Computed values

trigonal InAlNSb [P3m1], +1.5% shear strain between [11-20] and [1-100]
functional: r2SCAN
density of states within about 0.2 eV of the Fermi level: 0.205 states/eV per atom

monoclinic SrCaAl$_4$Si$_4$ [P2/m], -3% biaxial strain in the (001) plane
functional: revTPSS
remark: doubtful
density of states within about 0.2 eV of the Fermi level: 0.106 states/eV per atom

A15 Nb$_3$Sb, -2% biaxial strain in the (111) plane
functional: r²SCAN+rVV10
density of states within about 0.2 eV of the Fermi level: 0.479 states/eV per atom

orthorhombic ordered Zr$_{0.5}$Ti$_{0.5}$Si$_2$ [Amm2]
functional: PW91
density of states within about 0.2 eV of the Fermi level: 0.226 states/eV per atom

rhombohedral Bi$_2$RuFeO$_6$ [R3]
functional: PBEsol
density of states within about 0.2 eV of the Fermi level: 0.694 states/eV per atom
spin polarisation near the Fermi level: 15.24 %
largest spin moment on one atom: 3.598 μB

hexagonal ordered TiSi$_{0.5}$Ge$_{0.5}$ [P$\bar{6}$m2], -2.4% biaxial strain in the (0001) plane, other dimensions held
functional: r2SCAN
remark: doubtful
density of states within about 0.2 eV of the Fermi level: 0.337 states/eV per atom

tetragonal KLaNb$_2$O$_6$ [P4/mmm], +1.8% shear strain between [001] and [100]
functional: PBEsol
density of states within about 0.2 eV of the Fermi level: 0.287 states/eV per atom

monoclinic Sr$_2$Pd$_2$In [C2/c], +0.8% uniaxial strain along [001]
functional: PBEsol
density of states within about 0.2 eV of the Fermi level: 0.425 states/eV per atom
energy relative to the unstrained cell: 0.290 meV/atom
uniaxial stress, positive in tension: 0.468 GPa

dhcp aluminum, +2% biaxial strain in the (0001) plane
functional: PBEsol
density of states within about 0.2 eV of the Fermi level: 0.423 states/eV per atom
mean Fermi velocity: 12.78 10⁵ m/s
energy relative to the unstrained cell: 6.908 meV/atom
mean in-plane stress, positive in tension: 2.757 GPa

IrNi2Si6 [P-3m1]
functional: r2SCAN
density of states within about 0.2 eV of the Fermi level: 0.262 states/eV per atom

orthorhombic TaVN$_2$ [Pmm2]
functional: PBEsol
density of states within about 0.2 eV of the Fermi level: 0.099 states/eV per atom
shear modulus (Hill average): 254.1 GPa
Young's modulus (Hill average): 613.1 GPa
Poisson's ratio (Hill average): 0.206
longitudinal speed of sound in a polycrystal: 7.812 km/s
transverse speed of sound in a polycrystal: 4.752 km/s

beta-brass (CuZn) [Pm$\bar{3}$m]
functional: PBE
density of states within about 0.2 eV of the Fermi level: 0.252 states/eV per atom
mean Fermi velocity: 12.84 10⁵ m/s
shear modulus (Hill average): 32.65 GPa
Young's modulus (Hill average): 89.47 GPa
elastic constant C11: 122.3 GPa
elastic constant C12: 111.0 GPa
observed: shear modulus 36.9 GPa (298 K, Hill average of single-crystal elastic constants, ultrasonic), C11 129.1 GPa (bcc, single crystal, ordered), C12 109.1 GPa (beta-brass, single crystal, 298 K, ultrasonic pulsing); CuZn (bcc): Young's modulus 98.067 GPa (polycrystal)

tetragonal V$_4$Zn$_5$ [I4/mmm]
functional: rVV10
density of states within about 0.2 eV of the Fermi level: 0.685 states/eV per atom

orthorhombic Ca$_2$SnSb [Amm2]
functional: PBE
density of states within about 0.2 eV of the Fermi level: 0.562 states/eV per atom
mean Fermi velocity: 4.783 10⁵ m/s

cubic LiPtInGa [F$\bar{4}$3m], on the lattice of LiPtAgGa
functional: PBE
density of states within about 0.2 eV of the Fermi level: 0.231 states/eV per atom
mean Fermi velocity: 10.79 10⁵ m/s

Ga2PC2 [I4/mmm]
functional: r2SCAN
density of states within about 0.2 eV of the Fermi level: 0.311 states/eV per atom